| crystal | space group | case | method | surface formation energy [J m⁻²] |
|---|---|---|---|---|
| TlCu₂Te₂ | I4/mmm | (001) facet | r2SCAN+rVV10 | 0.4 |
| Cu2ZnSiTe4 | I-4 | (110) surface | r2SCAN+rVV10 | 0.6 |
| Mg₃Nb₂O₈ | I4₁/a | (101) facet | r2SCAN meta-GGA | 1.1 |
| Li₄Sn₃ | Immm | (110) facet | r2SCAN meta-GGA | 0.5 |
| TaNbCu₂Al₂ | Amm2 | (011) facet | r2SCAN meta-GGA | 2.5 |
| Sc₆NiTe₂ | P-62m | (21-30) facet | r2SCAN+rVV10 | 1.1 |
| Sc₃TaOs₄ | Im-3m | (411) facet | r2SCAN meta-GGA | 2.7 |
| Cu₅Si₂ | Cmcm | (151) facet | r2SCAN+rVV10 | 1.3 |
| ScGa₃N₄ | Cm | (11-1) facet | r2SCAN meta-GGA | 1.6 |
| GeSb₂S₄ | R3m | (0001) facet | r2SCAN+rVV10 | 0.2 |
| Na₂MgSnTe₄ | I-42m | (100) facet | r2SCAN+rVV10 | 0.3 |
| Cd₄MnTe₅ | I-4 | (132) facet | r2SCAN meta-GGA | 0.3 |
| SbP3O9 | Cc | (111) surface | r2SCAN meta-GGA | 0.6 |
| Cu₂BeGeSe₄ | I-4 | (110) facet | r2SCAN meta-GGA | 0.7 |
| GeMoO₄ | C2/m | (11-1) facet | r2SCAN meta-GGA | 1.2 |
| Dy₄GaS₂ | Cmcm | (023) facet | r2SCAN meta-GGA | 1.0 |